First-principles data

monoclinic HfO2(-111) hydroxylated with 2.3 terminal OH, 2.3 bridging OH and 2.3 H2O per nm², etch step *Hf + *OH + HF(g) + NH3(g) → *Hf-F + H2O(g) + NH3(g) (HF turning OH into H2O, with NH3 as the proton's relay), 1.31 nm² cell by ωB97M-V//r2SCAN+rVV10 (remark: not checked against measurements; a better way to the gas may need less; the product is barely a minimum) => combined desorption energy of the two gas-phase products 1.70 eV
beta-Si3N4 in P63/m, As on Si's site, charge 0, spin 1/2, about Cs symmetry, nucleus: N with 3 Si at 1.72 to 1.74 Å, 4.52 Å from the atom with the most spin, mean of 2 alike by HSE06 (remark: this charge is never the stable one) => spin-up minus spin-down p occupation in the atom's PAW sphere 0.005 electrons
Rh(acac)3 adsorbed on Si-precovered Rh(111) (10.2 Si/nm²), 1.57 nm² cell, acac: acetylacetonate by r2SCAN+rVV10//rev-vdW-DF2 (remark: the same calculation in rev-vdW-DF2 missed its lab check on clean surfaces; the slab's lower magnetic state isn't used) => adsorption energy (negative values indicate binding) -2.62 eV, shift in adsorption energy vs. the clean surface (positive if weaker) 0.65 eV
vapor-phase ligand metathesis of HfCl4 with AlH3 giving HfHCl3 and AlH2Cl by CCSD(T)//ωB97X-D3(BJ) (remark: not checked against measurements) => enthalpy of reaction at 298 K 36.2 kJ mol⁻¹
isolated neutral Mn–Mo atom pair, lowest electronic state found, relative to the separate atoms by scalar-relativistic Hartree-Fock (remark: not checked against measurements) => energy relative to the separated atoms at R = 0.6 Å 969.5 eV, energy relative to the separated atoms at R = 0.7 Å 533.6 eV, energy relative to the separated atoms at R = 0.8 Å 297.1 eV, energy relative to the separated atoms at R = 0.9 Å 172.3 eV, energy relative to the separated atoms at R = 1 Å 104.1 eV, energy relative to the separated atoms at R = 1.1 Å 65.35 eV
gaseous SbCl(NHMe), name: chloro(methylamido)antimony by ωB97M-V//ωB97X-D3(BJ) (remark: not checked against measurements) => adiabatic EA 1.54 eV
gas-phase dissociative electron attachment e⁻ + SiH2(PMe3) → SiH2⁻ + PMe3 by CCSD(T)//ωB97X-D3(BJ) (remark: not checked against measurements) => minimum energy thermochemically required for the reaction at 0 K 0.54 eV
Cu(111) slab with a CN adsorbate layer, 0.9 nm² cell by optB88-vdW//rev-vdW-DF2 => mean formation energy per adsorbate at 1.1 per nm², referenced to CH4(g), NH3(g) and H2(g) 2.61 eV, mean formation energy per adsorbate at 4.4 per nm², referenced to CH4(g), NH3(g) and H2(g) 2.69 eV, mean formation energy per adsorbate at 5.5 per nm², referenced to CH4(g), NH3(g) and H2(g) 2.73 eV, mean formation energy per adsorbate at 8.9 per nm², referenced to CH4(g), NH3(g) and H2(g) 2.91 eV, mean formation energy per adsorbate at 10.0 per nm², referenced to CH4(g), NH3(g) and H2(g) 3.06 eV
BuSH adsorbed on Si(100)-(2×1), with one H on each dimer atom, coverage 0.85 per nm², intact by r2SCAN+rVV10 => E_def,surf 0.01 eV, ΔE_def of the adsorbate 0.00 eV, E_int between the deformed adsorbate and surface -0.37 eV, adsorption energy contribution from nonlocal vdW correlation -0.28 eV
interstitial O in amorphous In-Zn-O with an In/Zn atomic ratio of 5/1, at a site where it rests at charge 0 as a peroxide ion, with O bonded to In at 2.11 Å, In at 2.27 Å, and O bonded to Zn at 2.15 Å, In at 2.23 Å, In at 2.23 Å, Fermi level at the conduction band minimum, against ½O2 by DD-PBE0 (remark: a learned potential made the glass; not checked against measurements, and a related check on crystals missed; a single hole may be bound too weakly; one site in one model) => defect formation energy E^f[X^q] for q = -1 0.58 eV
the reaction 3 [Al(N(CH3)2)3]2(g) + 4 Ti(CH3)Cl3(g) → TiAl2(s) + 4 Al(N(CH3)2)2(CH3)(g) + 3 TiCl4(g) + 10 CH3NCH2(g) + 5 H2(g) by optB88-vdW//rev-vdW-DF2 (remark: this method missed its lab check, putting depositions too far uphill) => ΔE_elec of reaction 19.47 eV, Δ_rG at 200 °C, p_i = 1 bar for every gas 5.95 eV, Δ_rG at 300 °C, p_i = 1 bar for every gas 3.53 eV, Δ_rG at 400 °C, p_i = 1 bar for every gas 1.11 eV
otherwise clean Si(001) 2×1 surface with one As atom in the nearest equivalent outermost-layer site not bonded to the site, reaction Cl* + H* → HCl(g) (recombinative desorption) at the two atoms of one dimer (Si-Cl and Si-H), 2.36 nm² cell by r2SCAN+rVV10 => ZPE contribution to the reaction energy, taken to the separated products -0.08 eV